InRhDy (space group P6̄2m) by DFT (r2SCAN) (remark: 4f levels left out) => computed band gap 0.0 eV
sanmartinite (WZnO₄) by hybrid DFT (HSE06) => computed band gap 4.4 eV
IrO₃ (space group R3̄c) by hybrid DFT (HSE06) => computed band gap 0.0 eV
GaKSi₂Te₆ (space group I4/mcm) by DFT-PBEsol => computed band gap 0.2 eV
CrHg₃O₆ (space group R3m) by r2SCAN+rVV10 => computed band gap 1.0 eV
SrH₂F₄ (space group Fddd) by hybrid DFT (HSE06) => computed band gap 9.8 eV
chalcopyrite CdSiAs₂ by G0W0 with spin-orbit coupling => computed band gap 1.4 eV; vs lab value: band gap 1.6 eV (chalcopyrite, 298 K)
W₁₈EuS₃₅ (space group P3m1) by hybrid DFT (HSE06) => computed band gap 0.7 eV
AgAu2Sc6Ga3O15 (space group Cm) by hybrid DFT (HSE06) => computed band gap 3.2 eV
Ag2CdSiTe3S (space group Cm) by HSE06+D3 => computed band gap 1.3 eV
natisite-type TiLi₂SiO₅ by DFT (r2SCAN) => computed band gap 3.8 eV
Ba3Ga4O9 (space group P-1) by hybrid DFT (HSE06) => computed band gap 4.7 eV
AgTlF₂ (space group Pnma), spin polarization neglected by DFT (r2SCAN) => computed band gap 2.3 eV
AlScMgSe₄ (space group Imma) by hybrid DFT (HSE06) => computed band gap 1.4 eV
ZnI₂ (space group P3̄m1) by hybrid DFT (HSE06) => computed band gap 2.9 eV; vs lab value: ZnI2 (I41/acd): band gap 4.75 eV
Mg₃K₄Rb₂Si₃Te₆Se₆ (space group Cmm2) by r2SCAN+rVV10 => computed band gap 2.1 eV